First-principles data

WBr4 adsorbed on Si-terminated tetragonal WSi2(112) | rev-vdW-DF2 (remark: the surface itself rearranges) | shortest W–Si bond length between adsorbate and surface 2.52 Å | minimum W-W bond length between adsorbate and surface 2.68 Å | shortest Br–Si bond length between adsorbate and surface 2.37 Å | largest W-Br bond length inside the adsorbate 2.85 Å